Simulation summary

3-layer stack of BN in Ab Ca Ac stacking, stacking written from the bottom layer up, anion sites capitalized by DFT-LDA (remark: not checked against measurements; the LDA lacks long-range dispersion) => interlayer binding energy E_b per interface 10.19 meV/Å²
the gas-phase insertion Si(CH3)4 + SiH2 → CH3SiH2Si(CH3)2CH3 by transition-state theory with Eckart tunneling on PBE0-D3(BJ)//ωB97X-D3(BJ) (remark: the same calculation in ωB97M-V missed its lab check on rates; may be far slower at low pressure) => log10 k_HPL at 100 °C (k in cm³/molecule/s) -16.8, log10 k_HPL at 200 °C (k in cm³/molecule/s) -16.1, log10 k_HPL at 300 °C (k in cm³/molecule/s) -15.7, log10 k_HPL at 400 °C (k in cm³/molecule/s) -15.3
cluster of 6 Pt atoms on Al(111), not reacted with the substrate by r2SCAN+rVV10 (remark: this method missed its lab check; a larger cell may hold a lower, longer shape; rests on an intact structure that is metastable against reacting with the surface) => energy of the heaped or upright form less the flat-lying form 1.37 eV
hydroxylated hexagonal La2O3(0001), with 10.0 OH per nm², O atom (in CH3O3S; bonded to S, and to La of the surface; accepting an H bond from O) of the adsorbed product of the step OH* + MeSO3H → O3SMe* + H2O, coverage 0.83 per nm² by HSE06 ΔSCF on r2SCAN+rVV10 geometries (remark: not checked against measurements; one of several forms of this termination; the surface is metastable, as it has a lower form; the product may have lower forms; a little less sure, as it converged slowly) => ΔBE(O 1s) relative to gas-phase MeSO3H (O bonded to S) -2.27 eV
a free-standing (010) film of 6 cation layers cut from polar orthorhombic (Pca21) HfO2, polar axis c, in-plane lattice relaxed, with areas as cut, bare by r2SCAN on r2SCAN+rVV10 geometries (remark: not checked against measurements) => surface energy γ (mean of both faces) 2.06 J/m², energy with respect to the bulk monoclinic (P21/c) phase 625.5 meV per cation, bulk energy of the parent phase with respect to monoclinic P21/c bulk 61.7 meV per cation, absolute vacuum-level difference between the two surfaces 0.00 eV
4H-silicon carbide [No. 186], nickel dopant on a silicon site, substitution at the 2b Wyckoff site, 4-fold coordinated by carbon, mean distance 1.89 Å, chemical potentials set to those of the pure elements by r2SCAN with HSE06 band edges (remark: not checked against measurements) => energy of defect formation with the Fermi level at the gap centre 4.07 eV, defect charge state q (E_F at midgap) -1 e
clean W(100), one impact of a neutral 8 eV He atom, incident along the normal, on a line that passes 1.86 Å from W at the top and 1.99 Å from W at the top, slab at 0 K, at the moment of the greatest force on the projectile by r2SCAN molecular dynamics (remark: one trajectory, not a mean) => net force on the projectile 9.7 eV/Å, projectile distance to the closest tungsten atom 1.46 Å, depth of the projectile relative to the highest host atom (positive below, negative above) 0.55 Å, projectile kinetic energy 1.37 eV
an isolated pair of neutral Fe and Ba atoms, lowest electronic state found, relative to the separate atoms by scalar-relativistic LDA (remark: not checked against measurements) => interatomic potential energy U(r) at r = 0.7 Å 660.4 eV, interatomic potential energy U(r) at r = 0.8 Å 395.6 eV, interatomic potential energy U(r) at r = 0.9 Å 234.8 eV, interatomic potential energy U(r) at r = 1 Å 139.9 eV, interatomic potential energy U(r) at r = 1.1 Å 84.25 eV, interatomic potential energy U(r) at r = 1.2 Å 50.76 eV